Calculations on trigonal KPtO6I [P312, #149] with r²SCAN yield a B0 of 61 GPa.

With PET-OMat-S (machine-learned potential), we obtain for tetragonal HfZr4Zn5 [P4/mmm, #123] a B0 of 106 GPa.

With r²SCAN, we obtain for tetragonal Sc2Cu2GeSiSb2 [P-4m2, #115] a B0 of 84 GPa.

With GGA-PBEsol, we obtain for orthorhombic Mg4Sn3 [Immm, #71] a B0 of 48 GPa.

With PET-OMat-S (machine-learned potential), we obtain for Ti3Cr2C2N3 [I4mm] a B0 of 221 GPa.

Calculations on tetragonal Mg3WN4 [I-42m, #121] with GGA-PBEsol yield a B0 of 131 GPa.

With r²SCAN, we obtain for BeMn2Se2Te [P3m1] (remark: not the ground state) a B0 of 55 GPa.

With MACE-MPA-0 (machine-learned potential), we obtain for WC-type VC a B0 of 305 GPa.

Calculations on Hf2NiAl3 [R-3m] with r²SCAN yield a B0 of 141 GPa.

With MACE-MPA-0 (machine-learned potential), we obtain for tetragonal Mg5CuNi2O8 [P4/mmm, #123] a B0 of 163 GPa.

Calculations on tetragonal Hf2Cu2SnSiAs2 [P-4m2, #115] with PET-OMat-S (machine-learned potential) yield a B0 of 117 GPa.

Calculations on CaLaGaGe [Amm2] with GGA-PBEsol yield a B0 of 56 GPa.

Calculations on cubic CrIn12 [Im-3, #204] with r²SCAN (remark: not the ground state) yield a B0 of 44 GPa.

Calculations on monoclinic MgHfNbC [P2/m, #10] with MACE-MPA-0 (machine-learned potential) yield a B0 of 106 GPa.

With PET-OMat-S (machine-learned potential), we obtain for BaSrPt2Ga3 [Cm] a B0 of 63 GPa.

Calculations on Cr2Cu4Al5In3 [C2] with PET-OMat-S (machine-learned potential) yield a B0 of 85 GPa.

Calculations on tetragonal MgRh2CoC [P4/mmm, #123] with r²SCAN yield a B0 of 198 GPa.

Calculations on rhombohedral Zn5HgSSe5 [R3, #146] with PET-MAD-S 1.6 (machine-learned potential) yield a B0 of 60 GPa.

With PET-OMat-S (machine-learned potential), we obtain for rhombohedral YCoF6 [R-3, #148] a B0 of 19 GPa.

With GGA-PBEsol, we obtain for Ba2PdAu3Ga4 [P-4m2] a B0 of 75 GPa.

Calculations on trigonal Mo6PtNi2 [P-3m1, #164] with EAM (force field) yield a B0 of 108 GPa.

Calculations on tetragonal Pt2CoAl3 [P4/mmm, #123] with r²SCAN yield a B0 of 206 GPa.

Calculations on tetragonal Cd4SnO5 [I4/mmm, #139] with MACE-MPA-0 (machine-learned potential) yield a B0 of 107 GPa.

Calculations on trigonal Fe7Mn3 [P3m1, #156] with MEAM (force field) yield a B0 of 162 GPa.

Calculations on tetragonal Ti4CoPd [P4/mmm, #123] with r²SCAN yield a B0 of 146 GPa.

Calculations on monoclinic Be2Sn2P3Sb [C2, #5] (with the lattice vectors of Be2Sn2P3As) with r²SCAN yield a B0 of 90 GPa.

Calculations on monoclinic Hg3AsI3 [Pm, #6] with PET-OMAD-S (machine-learned potential) yield a B0 of 14 GPa.

Calculations on CsLaSeTe [R3m] with GGA-PBEsol yield a B0 of 30 GPa.

Calculations on cubic Ba3InO [Pm-3m, #221] with GGA-PBEsol yield a B0 of 37 GPa.

With MACE-MPA-0 (machine-learned potential), we obtain for rhombohedral AgCu3Al3 [R3m, #160] a B0 of 102 GPa.

With GGA-PBEsol, we obtain for Ru2Pt7 [P-31m] a B0 of 300 GPa.

With r2SCAN+D3(BJ), we obtain for monoclinic C5Cl2BrI2N [P21/c, #14] a B0 of 10 GPa.